Computed values

According to r²SCAN+rVV10, Ca2TeS [P63/mmc] has a net magnetization of 0.00 μ_B/atom. When MoTe2 (P63/mmc) is measured, the cohesive energy is 4.05 eV per atom (heats of formation). When MoTe2 (hexagonal, P63/mmc) is measured, the density is 7.7 g/cm³ (298 K). According to r²SCAN+rVV10, 3R-MoTe2 [R3m] has a calculated density of 7.53 g cm⁻³, a formation energy with respect to competing phases of -75 meV per atom and an atomization energy per atom of 3.97 eV/atom. According to a learned potential, on a structure that the potential relaxed and DFT didn't, monoclinic OsBeSi [No. 15] has a volume after relaxation with a machine-learning interatomic potential instead of DFT of 11.32 Å³ per atom, a MLIP formation energy (MLIP-relaxed structure, no DFT relaxation) of -0.421 eV/atom and a MLIP energy above competing phases (MLIP-relaxed structure, no DFT relaxation) of 60 meV per atom. According to HSE06, orthorhombic BaSrSi₂N₄ [No. 61] has a calculated smallest direct gap of 4.15 eV. At the r²SCAN level, tetragonal BaAu₄In₄ [No. 137] shows an E_f of -0.50 eV/atom. According to r²SCAN, orthorhombic ZrNbSi [No. 62] has a calculated band gap of 0.00 eV. According to the study of a defect (r²SCAN, against HSE06's band edges), H in an interstitial position (Hᵢ) in orthorhombic BaTm₂O₄ [No. 63] has a defect formation energy at mid-gap under the most favorable growth conditions of -0.11 eV. At the r²SCAN level, rhombohedral Zr₅CN₄ [No. 166] shows a cell volume per atom of 12.3 Å³ per atom. At the r²SCAN level, monoclinic CsTi₃O₆ [No. 12] shows a calculated density of 4.20 g cm⁻³, a formation energy with respect to competing phases of -15 meV per atom, an atomization energy per atom of 6.31 eV/atom and a DOS at E_F of 0.36 per eV per atom. At the r²SCAN level, Ba3NTe [Cmcm] shows a cell volume per atom of 37.2 Å³ per atom. At the r²SCAN+rVV10 level, tetragonal GdLu₂Al₅O₁₂ [No. 122] (remark: the magnetic order is undecided) shows a net magnetization of 0.35 μ_B/atom. At the r²SCAN level, tetragonal Sr₄ON₂ [No. 139] shows an E_f of -1.14 eV/atom.